Calculated properties

Task: estimate the DFT-r2SCAN result for TiRh₄Al₅ (space group P4/mmm) ((001) in-plane biaxial strain of -1.5%).
Answer: perpendicular strain ε_⊥ along the (001) normal 1.937 %

Task: estimate the DFT-HSE06 result for RbKCdO₂ (space group I4mm) ((001) in-plane biaxial strain of +1.5%).
Answer: perpendicular strain ε_⊥ along the (001) normal -0.730 %

Task: estimate the DFT-r2SCAN result for Sc₂FeGa₄Sn₂ (space group I4/mmm) ((001) in-plane biaxial strain of +1.5%).
Answer: perpendicular strain ε_⊥ along the (001) normal -0.948 %

Q: What does DFT-r2SCAN give for Mo₂Ni (space group I4/mcm) ((001) in-plane biaxial strain of -0.8%)?
A: The perpendicular strain ε_⊥ along the (001) normal is 0.764 %.

Task: estimate the DFT-r2SCAN result for Hf₅Bi₄ (space group I4/m) ((001) in-plane biaxial strain of +0.8%).
Answer: perpendicular strain ε_⊥ along the (001) normal -0.648 %

Task: estimate the DFT-r2SCAN result for La₅CoSn (space group P4/mmm) ((001) in-plane biaxial strain of -1.2%).
Answer: perpendicular strain ε_⊥ along the (001) normal 1.328 %

Task: estimate the DFT-r2SCAN result for TaCo4Al5 (space group P4/mmm) (+1% biaxial strain in the (001) plane).
Answer: perpendicular strain ε_⊥ along the (001) normal -0.854 %

Task: estimate the DFT-r2SCAN result for Cd₄ZnS₅ (space group I4̄m2) ((001) in-plane biaxial strain of -1.6%).
Answer: perpendicular strain ε_⊥ along the (001) normal 2.208 %

Q: What does DFT-PBEsol give for NiPd₂Fe (space group P4/mmm) ((001) in-plane biaxial strain of +1%)?
A: The perpendicular strain ε_⊥ along the (001) normal is -1.274 %.

Task: estimate the r²SCAN+rVV10 result for Sn₄S₂OSe₃Te₂ (space group Pm) ((001) in-plane biaxial strain of +2.4%).
Answer: perpendicular strain ε_⊥ along the (001) normal -2.222 %

Task: estimate the DFT-r2SCAN result for Ruddlesden–Popper Sr₄Cr₃O₁₀ ((001) in-plane biaxial strain of -1.6%) (remark: not the ground state).
Answer: perpendicular strain ε_⊥ along the (001) normal 1.504 %

Task: estimate the DFT-HSE06 result for Ti₂RuNiBi₂ (space group I4̄2d) ((001) in-plane biaxial strain of -0.8%).
Answer: perpendicular strain ε_⊥ along the (001) normal 0.717 %

Task: estimate the DFT-PBEsol result for YUO₄ (space group P4/mmm) ((001) in-plane biaxial strain of +1.6%).
Answer: perpendicular strain ε_⊥ along the (001) normal -0.791 %

Q: What does DFT-r2SCAN give for Cu₂CdGeTe₄ (space group I4̄) ((001) in-plane biaxial strain of -4.5%)?
A: The perpendicular strain ε_⊥ along the (001) normal is 5.291 %.

Q: What does DFT-HSE06 give for FeSbO4 (space group I41md) (+2.4% biaxial strain in the (001) plane)?
A: The perpendicular strain ε_⊥ along the (001) normal is -1.505 %.

Q: What does DFT-r2SCAN give for Y₃ZnGa₂ (space group I4/mmm) ((001) in-plane biaxial strain of +3%)?
A: The perpendicular strain ε_⊥ along the (001) normal is -2.839 %.

Q: What does DFT-HSE06 give for AgAuZnSiS₄ (space group I4̄) ((001) in-plane biaxial strain of +1%)?
A: The perpendicular strain ε_⊥ along the (001) normal is -1.196 %.

Task: estimate the DFT-r2SCAN result for NbW₆Al (space group P4/mmm) ((001) in-plane biaxial strain of +2.4%).
Answer: perpendicular strain ε_⊥ along the (001) normal -2.486 %

Q: What does DFT-r2SCAN give for W2Ir4CuNi (space group P4/nmm) (-1.5% biaxial strain in the (001) plane)?
A: The perpendicular strain ε_⊥ along the (001) normal is 1.745 %.

Task: estimate the DFT-r2SCAN result for AgAlGeO₄ (space group I4̄) ((001) in-plane biaxial strain of -1.2%).
Answer: perpendicular strain ε_⊥ along the (001) normal 1.758 %

Q: What does DFT-r2SCAN give for Zr₁₀CrW (space group P1̄) ((001) in-plane biaxial strain of +0.8%)?
A: The perpendicular strain ε_⊥ along the (001) normal is -0.818 %.

Task: estimate the DFT-r2SCAN result for V₈Ta (space group I4/mmm) ((001) in-plane biaxial strain of +1.5%).
Answer: perpendicular strain ε_⊥ along the (001) normal -1.509 %

Task: estimate the DFT-PBEsol result for MgZnO₂ (space group I4̄2d) ((001) in-plane biaxial strain of +0.75%).
Answer: perpendicular strain ε_⊥ along the (001) normal -1.123 %

Task: estimate the DFT-r2SCAN result for YAu₂GaAl (space group P4/nmm) ((001) in-plane biaxial strain of -0.8%).
Answer: perpendicular strain ε_⊥ along the (001) normal 0.962 %